## Ba2SnO4 (#70)
r2SCAN+D3(BJ) results
calculated band-gap energy: 3.22 eV

## PtTeSe (#31)
M06-SX results
calculated band-gap energy: 0.00 eV

## Cu4InGaAl2S8 (#38), +2% axial strain along [100] at fixed cross-section
PBE0-1/3 results
calculated band-gap energy: 3.22 eV

## cubic Mn3Ga (#225)
HSE results
calculated band-gap energy: 0.00 eV
experiment: Mn3Ga (tetragonal DO22, I4/mmm): band gap = 0 eV (a metal, no gap)

## Rb2MnFeC6N6 (Fm-3m)
HSE results
calculated band-gap energy: 4.82 eV

## VCo3Se6 (R-3)
EV93 results
calculated band-gap energy: 0.00 eV

## AuNi2InSb (#156)
mBEEF results
calculated band-gap energy: 0.00 eV

## Cu2InAlSe4 (Fmm2)
WC results
remark: doubtful: the gap is so narrow that the bands may be crossed or inverted
calculated band-gap energy: 0.08 eV

## MgZn3STe3 (#38), +2% axial strain along [100] at fixed cross-section
HSE results
calculated band-gap energy: 1.40 eV

## SrAl2SnO6 (#155)
r²SCAN results
calculated band-gap energy: 1.24 eV

## Ag5Al2 (#139), 7.5 GPa
optB88-vdW results
calculated band-gap energy: 0.00 eV

## SnV2S5Te (P3m1), +1% biaxial strain in the (0001) plane
r²SCAN results
calculated band-gap energy: 0.00 eV